{"compound": "(11-20)-oriented Ni3Pd2Co3 surface", "space_group": "R3m, #160", "system": "5.1 Å thick film", "method": "r²SCAN", "work function [eV]": 4.45}
{"compound": "(10-10)-oriented Ti6BP2 surface", "space_group": "P-62m, #189", "system": "22.6 Å thick film", "method": "BLYP", "work function [eV]": 2.93}
{"compound": "(11-20)-oriented TiHfN surface", "space_group": "P3m1, #156", "system": "6.2 Å thick film", "method": "SOGGA", "work function [eV]": 3.15}
{"compound": "(10-10)-oriented Ga3RhIr2Zr3 surface", "space_group": "P-62m, #189", "system": "12.4 Å thick film", "method": "GGA-PBEsol", "work function [eV]": 4.18}
{"compound": "(11-20)-oriented CoTiSi4 surface", "space_group": "R-3m, #166", "system": "9.0 Å thick film", "method": "r²SCAN", "work function [eV]": 4.53}
{"compound": "TaW2SnS8", "system": "Cl substituting for S (next to 3 W) in a sheet, 1 in 32", "method": "GAM", "remark": "doubtful", "work function [eV]": 5.73}
{"compound": "(10-10)-oriented AlNiTh surface", "space_group": "P-62m, #189", "system": "6.0 Å thick film", "method": "r²SCAN", "work function [eV]": 2.86}
{"compound": "(100)-oriented PdIrGe2 surface", "space_group": "Pmn21, #31", "system": "3.6 Å thick film", "method": "HISS+SOC", "work function [eV]": 4.92}
{"compound": "SrCa5Mg4", "space_group": "P4/mmm", "system": "(110) surface, 5.6 Å film", "method": "GGA-PBEsol", "work function [eV]": 2.87}
{"compound": "(100)-oriented Ga2Zn5La surface", "space_group": "Immm, #71", "system": "10.1 Å thick film", "method": "r²SCAN", "work function [eV]": 4.18}
{"compound": "(010)-oriented RhYMg surface", "space_group": "Pnma, #62", "system": "8.1 Å thick film", "method": "HSE", "work function [eV]": 3.32}
{"compound": "LaRuIrB2", "space_group": "I-4m2", "system": "(100) surface, 7.8 Å film", "method": "GGA-PBEsol", "work function [eV]": 4.20}
{"compound": "(100)-oriented Au2PdTi surface", "space_group": "Pmmn, #59", "system": "4.7 Å thick film", "method": "GGA-PBEsol", "work function [eV]": 4.99}
{"compound": "(001)-oriented VP4 surface", "space_group": "C2/m, #12", "system": "19.5 Å thick film", "method": "DFT-LDA", "work function [eV]": 5.41}
{"compound": "(110)-oriented Ni2TaMg surface", "space_group": "P4/mmm, #123", "system": "6.5 Å thick film", "method": "SG4", "work function [eV]": 4.10}
{"compound": "(110)-oriented AgAu8 surface", "space_group": "I4/mmm, #139", "system": "6.1 Å thick film", "method": "GGA-PBEsol", "work function [eV]": 5.18}
{"compound": "(010)-oriented MoTa3 surface", "space_group": "P21/m, #11", "system": "9.2 Å thick film", "method": "r2SCAN+SOC", "work function [eV]": 4.79}
{"compound": "(110)-oriented InPdPtY surface", "space_group": "F-43m, #216", "system": "9.5 Å thick film", "method": "r2SCAN+SOC", "work function [eV]": 3.58}
{"compound": "(110)-oriented GaMn2Ge surface", "space_group": "I4mm, #107", "system": "3.8 Å thick film", "method": "r²SCAN", "work function [eV]": 4.51}
{"compound": "(0001)-oriented Hg3Sr surface", "space_group": "P63/mmc, #194", "system": "7.6 Å thick film", "method": "GGA-PBEsol", "work function [eV]": 3.64}
{"compound": "(10-10)-oriented ZnZr6Sb2 surface", "space_group": "P-62m, #189", "system": "19.8 Å thick film", "method": "r2SCAN+SOC", "work function [eV]": 3.66}
{"compound": "(11-20)-oriented Ga2Cu2ZrY surface", "space_group": "P-6m2, #187", "system": "4.2 Å thick film", "method": "optB88-vdW", "work function [eV]": 3.91}
{"compound": "WHfO4", "system": "(100) film, thickness ≈ 10 Å, indexed as {110} in the underlying tetragonal cell, Se substituted for the outermost O", "method": "r²SCAN", "work function [eV]": 5.35}
{"compound": "PdAuIn2", "space_group": "P-3m1", "system": "(10-10) surface, 3.6 Å film", "method": "HSE", "remark": "doubtful", "work function [eV]": 3.99}
{"compound": "(10-10)-oriented Sc3O surface", "space_group": "R-3c, #167", "system": "4.8 Å thick film", "method": "DFT-LDA", "work function [eV]": 3.02}
{"compound": "FeSn", "system": "(10-11) film, about 8 Å thick", "method": "HSE", "remark": "doubtful", "work function [eV]": 4.43}
{"compound": "(001)-oriented Ga6PdRu5 surface", "space_group": "Immm, #71", "system": "19.1 Å thick film", "method": "vdW-DF3-opt1", "work function [eV]": 4.98}
{"compound": "VZrHfS6", "system": "sheet", "method": "GGA-PBEsol", "work function [eV]": 5.89}
{"compound": "(110)-oriented ZnCoRhMn surface", "space_group": "F-43m, #216", "system": "6.1 Å thick film", "method": "DFT-LDA", "work function [eV]": 4.81}
{"compound": "Ba6CaMg", "system": "(100) film, about 10 Å thick ({110} on the underlying tetragonal axes)", "method": "GGA-PBEsol", "work function [eV]": 2.47}
{"compound": "(110)-oriented Al3FeSc4 surface", "space_group": "P4/mmm, #123", "system": "11.3 Å thick film", "method": "r²SCAN", "work function [eV]": 3.93}
{"compound": "(11-20)-oriented Cu2MgCaP2 surface", "space_group": "P-3m1, #164", "system": "5.9 Å thick film", "method": "DFT-LDA", "work function [eV]": 4.26}